HSE06 on r²SCAN+rVV10 geometries predicts that cation-codoped polar orthorhombic Hf0.5Zr0.5O2 containing Sr (6.25% of cation sites) and Ta (12.5% of cation sites) (zero stress, one Hf13Zr13Ta4Sr2O64 special quasirandom structure (SQS)) (remark: not checked against measurements) has a calculated VBM–CBM gap (counting any defect levels) of 5.15 eV.
r²SCAN+rVV10 gives the band of the Hf-O stretch of O bonded to C and Hf (mixed with the bend of OH bonded to Hf and Si; one mode per cell) at the reacting site after the step O-HfCl3* + MeOH → O-HfCl2(OMe)* + HCl (earlier: HfCl4 binds at O-H and loses Cl as HCl) on α-cristobalite SiO2(101) with 4.9 single silanols per nm² (1.6 nm² cell) (remark: not checked against measurements; the product may have lower forms; less sure, as it couples to atoms that were held) an integrated IR absorption intensity per cell, polarised along the surface normal of 5.1 km/mol.
HSE06 predicts that zinc replacing gallium next to titanium replacing gallium in monoclinic gallium oxide (charge +1, spin 1/2, on the Ga site with 4 O at a mean 1.84 Å and the Ga site with 6 O at a mean 2.00 Å, about C1 symmetry, nucleus: Ti with 6 O at 1.81 to 2.14 Å, part of the defect, 4.65 Å from the atom with the most spin) (remark: transition-metal guests' couplings missed their lab check) has a smallest-magnitude principal value of the ⁴⁷Ti hyperfine tensor of 0.00 MHz, a principal titanium-47 hyperfine parameter of intermediate magnitude of -0.03 MHz, a largest-magnitude principal value of the ⁴⁷Ti hyperfine tensor of -0.14 MHz and a core spin-polarisation contribution to the ⁴⁷Ti Fermi contact term of -0.03 MHz.
r2SCAN predicts that an O atom (bonded to 1 In and 3 Zn; 3.44 Å from the defect) at an O vacancy holding two H (charge +2; as one H on metal and a hydroxyl; the missing O was bonded to 1 In and 3 Zn; nearest metals In at 1.9 Å, Zn at 2.2 Å, Zn at 2.2 Å, Zn at 2.3 Å and In at 3.3 Å) in a-InZnO (In:Zn = 1:3) (remark: not checked against measurements; a learned potential made the glass; without the cell's charged background, about 0.2 eV higher per unit of positive charge; with the core hole its sign may differ) has an O 1s BE shift (initial state only) vs. mean O BE of the defect-free film of 0.17 eV and an initial-state contribution to the O 1s binding energy shift, referenced to the same atom with no defect present of 0.35 eV.
r²SCAN+rVV10//rev-vdW-DF2 predicts that the reaction Cu(Cp)* → Cu* + (Cp)* on Cu(111) (remark: this method puts whole depositions too far uphill) has a ΔEr (each adsorbed species calculated separately) of 0.16 eV.
r²SCAN+rVV10 gives one Kr atom in amorphous phase of HfAl2O5 (at one cell's bottleneck, in a ring of 4 Al, 1 Hf and 5 O atoms, centred 1 Å from the nearest atom of the undisturbed glass, closest contact Kr to O 2.55 Å) (remark: not checked against measurements; a learned potential made the glass; bonds of the glass change; one of the path's saddles is unconfirmed, so the barrier may be too low; a lower path may be missing; counted from a lower form of the glass) an energy barrier for diffusion along the easiest path through the glass (highest point minus lowest-energy site) of 4.05 eV.
HSE06 gives an arsenic vacancy defect next to silicon replacing arsenic in zinc-blende gallium arsenide (F-43m) (ground-state configuration in each charge state) a lowest principal value of the force dipole tensor at defect charge q = +2, Fermi level at the top of the valence band (positive when it dilates the crystal) of 8.9 eV, an intermediate principal component of the defect elastic dipole in charge state +2, Fermi energy at the valence-band maximum, positive for a defect that expands the host of 10.1 eV and a largest eigenvalue of the defect force-dipole tensor at charge +2, with the Fermi level at the valence band edge (positive when the defect expands the lattice) of 10.5 eV.
optB88-vdW//rev-vdW-DF2 predicts that loss of a C atom from CCH2CHCCCHCHC* to the Ir(100) surface, leaving CH2CHCCCHCHC* + C* (remark: not checked against measurements) has a ΔEr (each adsorbed species calculated separately) of -0.24 eV.
HSE06 gives scandium replacing aluminum next to carbon replacing nitrogen in wurtzite aluminum nitride (ground-state configuration in each charge state) (remark: a doubtful electronic state; not checked against measurements) a change in defect formation energy at -1.5% volumetric strain under hydrostatic deformation, charge state +3, Fermi level at the VBM of 292 meV, a change in defect formation energy at +1.5% volumetric strain under hydrostatic deformation, charge state +3, Fermi level at the VBM of -295 meV, a ΔE_form (-2% biaxial strain, (001) plane, q = +3, EF at VBM) of 236 meV, a ΔE_form (+2% biaxial strain, (001) plane, q = +3, EF at VBM) of -318 meV, a ΔE_form (-1% strain, uniaxial stress ∥ [100], q = +3, EF at VBM, most stable orientation) of -19 meV and a ΔE_form (+1% strain, uniaxial stress ∥ [100], q = +3, EF at VBM, most stable orientation) of -75 meV.
HSE06 gives lanthanum replacing zirconium in zircon (ZrSiO4) (charge +1, spin 1, about C1 symmetry, nucleus: O with 1 Si at 1.66 Å and 2 Zr at 2.20 to 2.30 Å, 2.26 Å from the atom with the most spin) (remark: the defect's images may have set the spin's place) an isotropic ¹⁷O hyperfine constant A_iso of -27.0 MHz, a ¹⁷O dipolar hyperfine coupling T (A∥ = a_iso + 2T) of -28.7 MHz, a Voronoi spin population of the atom of 0.344 electrons, a site-projected net spin of s character (PAW sphere) of 0.009 electrons and a p-orbital spin population in the atom's PAW sphere of 0.298 electrons.
HSE06-D3(BJ)//r²SCAN+rVV10 with a ωB97M-V cluster correction predicts that the etch step H2O2(g) → H2O (near the surface, with no covalent bond to it) + O (on the site's own Si and its neighbour Si), with the surface's Si-Si parted (the first reaction of H2O2 near the Si-Si back bond of (*Si)(*SiH)2SiF) on Si(110), with one H on each top Si atom (1.25 nm² cell) (remark: not checked against measurements) has a reactant adsorption energy (negative if bound) of -0.27 eV and a reaction energy from separated reactants to product of -5.25 eV.
HSE06 on r²SCAN geometries predicts that interstitial Be at the P core of the 30° Shockley partial in InP (indium phosphide) (F-43m) (Burgers vector 1/6⟨112⟩, line along ⟨110⟩, glide plane (111), core structure: glide set, with its core atoms paired along the line, one defect per 16.7 Å of line) (remark: not checked against measurements) has a ground-state charge of the core-segregated defect with EF at the middle of the band gap of 0.00 e and a ground-state charge of the defect in bulk material away from the dislocation, EF at the middle of the band gap of 2 e.
r2SCAN gives an oxygen self-interstitial next to germanium replacing lanthanum in hexagonal lanthanum oxide (P-3m1) (charge -1, C1 but nearly Cs symmetry, atom: the defect's O, with 1 Ge, 3 La and 7 O as neighbours) (remark: the structure may be metastable in r2SCAN; the structure changed as it relaxed) a highest local vibrational mode (LVM) frequency with only this atom allowed to move of 720 cm⁻¹, an Einstein wavenumber along the intermediate principal axis (all other atoms fixed) of 372 cm⁻¹ and an Einstein wavenumber along the softest principal axis (all other atoms fixed) of 332 cm⁻¹.
ωB97M-V//r²SCAN+rVV10 gives the reaction N-BCl2* + NH3 → N-BCl(NH2)* + HCl (co-reactant's ligand exchange; following N-H* + BCl3 → N-BCl2* + HCl; the grafted B is bonded to one NH of the surface) on β-Si3N4 (0001) surface with NH2 and NH densities of 6.0 and 6.0 nm⁻², respectively (cell cross-section 1.50 nm² parallel to the surface) (remark: r2SCAN+rVV10 missed its lab check on barriers) an activation barrier, largest rise from a minimum to a saddle of 0.43 eV and a ΔE‡_rev, largest rise from a minimum to a saddle of 0.69 eV.
PBEsol ΔSCF on HSE06 geometries gives an O atom (bonded to 3 Hf at 2.04 to 2.18 Å; 2.2 Å from the defect's centre; 2.9 Å into the amorphous HfO2 from the SiO2/HfO2 interface nearest the channel's upper face) at an O vacancy (charge +2; 1.1 Å into the amorphous HfO2 from the SiO2/HfO2 interface nearest the channel's upper face) in a stack of HfO2/SiO2 on Si(001) (remark: atoms' shifts narrowly missed their lab check; one small model of the interface; includes a wider rearrangement of the stack; a final state kept from drawing electrons into an empty level; includes this model's interface dipole) an O 1s binding energy shift with respect to the average peak position within the amorphous SiO2 on top of the channel without the defect of -0.88 eV, a ΔEIS(O 1s) relative to the mean line in defect-free amorphous SiO2 on the channel's upper face of 0.33 eV and a final-state ΔEB of O 1s relative to the mean line in amorphous SiO2 on the channel's upper surface without the defect of -1.21 eV.
r2SCAN gives Y substituted at the Ta position in non-crystalline Ta50N32O18 (average over sites) (remark: a learned potential made the glass) a net atomic charge of Y from Bader analysis of 1.70 e, an atoms-in-molecules (AIM) volume of Y of 12.3 Å³, an on-site magnetic moment of Y of 0 Bohr magnetons and a nearest-neighbor distance of Y of 2.21 Å.
HSE06 on r²SCAN geometries gives an O atom (of a hydroxyl; neighbours Ga at 1.88 Å (which has 5 O), Ga at 1.95 Å (4 O); H at 0.993 Å; 0.99 Å from the defect) at an O vacancy with two H 4.0 and 5.8 Å away (charge +2; as one H on metal and a hydroxyl; the missing O was bonded to 3 Ga; the metals nearest to the vacant site are Ga at 2.1 Å, Ga at 2.2 Å, Ga at 2.6 Å, Ga at 2.8 Å and Ga at 3.0 Å) in a-InGaO (In:Ga = 1:5) (remark: such values missed their lab check; a learned potential made the glass; includes a lasting rearrangement of the glass; the sign means little, as η is near 1) a C_Q(¹⁷O) of 4.93 MHz and an EFG asymmetry parameter η of 0.91.
r2SCAN predicts that an O atom (bonded to 2 In and 1 Ga; 3.45 Å from the defect) at an O vacancy (charge 0; the missing O was bonded to 1 In and 2 Ga; nearest metals Ga at 1.6 Å, In at 1.7 Å, Ga at 2.2 Å, Zn at 2.9 Å and In at 3.1 Å) in In-Ga-Zn oxide (amorphous, 2:3:1 metal atomic ratio) (remark: such values missed their lab check; a learned potential made the glass) has a C_Q(¹⁷O) of 5.80 MHz and an EFG asymmetry parameter η of 0.52.
r2SCAN gives an O atom (bonded to 1 Ga and 2 Zn; to 2 Ga and 2 Zn without the defect; 1.75 Å from the defect) at an O vacancy (charge +2; the missing O was bonded to 2 Ga and 2 Zn; nearest metals Ga at 2.0 Å, Zn at 2.4 Å, Ga at 2.8 Å, Zn at 2.9 Å and Zn at 3.3 Å) in In-Ga-Zn oxide (amorphous, 1:4:1 metal atomic ratio) (remark: such values missed their lab check; a learned potential made the glass) a C_Q(¹⁷O) of -5.43 MHz and an EFG asymmetry parameter η of 0.79.
PBEsol predicts that diffusion of the interstitial B along the coincidence interface of RuAl(110) with Ti-terminated TiN(111) (coincidence-site match of 13:21 surface cells, θ = 11.3°, TiN strain 1.7%, -1.2%) (remark: the same calculation in r2SCAN missed its lab check; an idealized interface) has an E_segr vs the same defect in bulk RuAl (<0 = bound) of -1.07 eV.
transition-state theory on HSE06-D3(BJ)//r²SCAN+rVV10 predicts that the reaction O-H* + GeCl4 → O-GeCl3* + HCl (first ligand exchange) on hydroxylated α-Al2O3(0001), with 15.3 bridging OH per nm² (calculated in a cell of 1.37 square nanometers) (remark: r2SCAN+rVV10 missed its lab check on barriers) has a log10 of the gas-surface reaction rate per available site (s⁻¹) at a reactant partial pressure of 1 Torr and 100 °C of 1.0, a log10 of the gas-surface reaction rate per available site (s⁻¹) at a reactant partial pressure of 1 Torr and 200 °C of 1.0, a log10 of the gas-surface reaction rate per available site (s⁻¹) at a reactant partial pressure of 1 Torr and 300 °C of 1.1, a log10 of the gas-surface reaction rate per available site (s⁻¹) at a reactant partial pressure of 1 Torr and 400 °C of 1.1, a log10(k/s⁻¹) from the adsorbed state at 100 °C of 4.5 and a log10(k/s⁻¹) from the adsorbed state at 200 °C of 6.1.
r²SCAN+rVV10 gives a surface Ti atom (bonded to 5 N, and to Br of the adsorbate; level with the adsorbate-free surface's top heavy atom; one of 4 alike) beside intact adsorbed TiBr4 on clean TiN(100) slab (θ = 0.86 nm⁻²) a Ti-N bond length (min) of 2.08 Å, a maximum Ti–N bond length of 2.19 Å and an interatomic distance of the Ti-Br bond (substrate to adsorbate) of 2.66 Å.
HSE06 on r²SCAN+rVV10 geometries gives monolayer boron phosphide on a polar monolayer of α-In2Se3-type Ga2Se3 (2×2 on √3×√3 cells, rotated by 30°, the polar layer strained to fit, the polar layer's dipole away from boron phosphide, which lies on its sixfold side) (remark: not checked against measurements) a valence band offset (boron phosphide's edge minus the polar layer's) of 0.805 eV, a valence band edge of boron phosphide relative to the vacuum below the polar layer of -4.252 eV, a conduction band offset (boron phosphide's edge minus the polar layer's) of 0.882 eV and a conduction band edge of boron phosphide relative to the vacuum below the polar layer of -2.338 eV.
HSE06-D3(BJ)//r²SCAN+rVV10 predicts that the reaction O-H* + AlHMe2 → O-AlMe2* + H2 (first ligand exchange) on hydroxylated monoclinic HfO2(-111) surface bearing 2.3 terminal OH and 2.3 bridging OH per nm² (calculated in a cell of 1.31 square nanometers) has a calculated energy gap of the unreacted thin slab including surface states of 5.93 eV, a top of the slab's occupied states referenced to vacuum before the step of -7.75 eV, a pre-reaction slab LUMO (vs. vacuum) of -1.82 eV, a calculated thin-slab band gap including surface states after the reaction and removal of any gaseous product of 5.33 eV, an E_HOMO (slab, vs. vacuum, after reaction, any gas product removed) of -7.17 eV and a lowest unoccupied eigenvalue of the final-state slab (E_vac = 0, any gas-phase product removed) of -1.83 eV.
r²SCAN+rVV10//rev-vdW-DF2 predicts that the reaction COH* → OH* + C* on Al-terminated D023-ZrAl3(110) (remark: the same calculation in rev-vdW-DF2 missed its lab check; the top lies below the separated reactants or products) has a barrier height from the adsorbed reactant to the transition state of -0.10 eV.
r²SCAN-D4//ωB97X-D3(BJ) gives a ligand-exchange intermediate for RuF5(g) + Al(CH3)2Cl(g) → RuClF4(g) + Al(CH3)2F(g) (quartet, with both the old and the new bonds) (remark: not checked against measurements) a ΔH(298 K) relative to separated reactants of -190.4 kJ mol⁻¹.
HSE06 on r²SCAN geometries predicts that an O atom (bonded to 1 Ga and 2 Zn at 1.82 to 1.94 Å) in a-GaZnO (Ga:Zn = 1:5) (quenched structure 7, no defects) (remark: such values missed their lab check; a learned potential made the glass) has a C_Q(¹⁷O) of 4.56 MHz.
a mean-field microkinetic model on rev-vdW-DF2 (worse than guessing on published processes) predicts that thermal ALD of CuAl2 on Al/Cu-terminated θ-CuAl2(101) from Cu(P(CH3)3)(acac), then AlH(CH3)2 (doses: 10 Pa for 2 s then 100 Pa for 10 s, with 5 s purges, acac: acetylacetonate) (remark: this model missed its lab check; growth from the precursor alone may be false; the precursor already loosens a ligand as it lands; the model has no sink for the precursor's carbon, so any that stays limits growth; saturation is unsure, as dense layers rebuild the surface; the cycles deposit an excess of the co-reactant's metal, off the film's composition, with solid Al2O3 favoured; the co-reactant alone keeps depositing its own metal; not yet steady) has a net Al loading per cycle at T = 200 °C of 2200 atoms/nm², a net Cu loading per cycle at T = 200 °C of 0.16 atoms/nm², a net Al loading per cycle at T = 300 °C of 180000 atoms/nm² and a net Cu loading per cycle at T = 300 °C of 0.69 atoms/nm².
RPBE//rev-vdW-DF2 gives Si3H8* → SiH3SiHSiH3* + H* on the Si-terminated TaSi2(10-12) surface with 3.9 N(CH3)2/nm² preadsorbed (1.53 nm² of surface per periodic cell) (remark: not checked against measurements; an adsorbed state may be short-lived; it may split as it lands; the surface itself rearranges; the layer rearranges into a higher form than its reference, and a lower one may exist) a ΔEr (each adsorbed species calculated separately) of 0.42 eV.
HSE06 on r²SCAN geometries predicts that an O atom (bonded to 3 In and 1 Zn at 2.05 to 2.40 Å) in In-Ga-Zn oxide (amorphous, 5:1:3 metal atomic ratio) (quenched structure 5, no defects) (remark: such values missed their lab check; a learned potential made the glass; the sign means little, as η is near 1) has a C_Q(¹⁷O) of 2.03 MHz.
r2SCAN predicts that chromium diffusion via vacancies in TaN (tantalum nitride) (P-62m) (on the Ta sublattice, in a pair with one Ta vacancy) (remark: not checked against measurements; activation energies built on it missed their lab check) has a barrier to migration parallel to the (001) plane of 3.90 eV, an Em (3D), upper bound of 4.80 eV and a highest transition-state energy among the impurity hops, referenced to the ground-state impurity–vacancy complex of 1.78 eV.
LAK on r²SCAN geometries predicts that an In atom (neighbours O at 2.10, 2.10, 2.11, 2.28 and 2.32 Å; nearest metal Zn at 3.11 Å; 4.26 Å from the defect) at an O vacancy holding one H (charge 0; as H on metal; the missing O was bonded to 1 In, 2 Ga and 1 Zn; nearest metals Zn at 1.7 Å, Ga at 1.9 Å, Ga at 2.3 Å, In at 2.7 Å and Ga at 3.2 Å) in In-Ga-Zn oxide (amorphous, 1:3:6 metal atomic ratio) (remark: not checked against measurements; a learned potential made the glass; it may ionize in a larger cell; the isotropic part lacks core polarization; this form is never the stable one in HSE06) has an isotropic hyperfine interaction with the indium-115 nucleus of 273 MHz, a smallest-magnitude eigenvalue of the In-115 hyperfine matrix of 270 MHz, an intermediate-magnitude principal value of the ¹¹⁵In hyperfine tensor of 270 MHz and a principal value of A(¹¹⁵In) with the largest magnitude of 281 MHz.